First-principles data

tetragonal Ni1 Pd5 Si3 [I4̄m2, #119], -0.5% axial strain in the [100] direction by r2SCAN -> volume 14.8 Å³/atom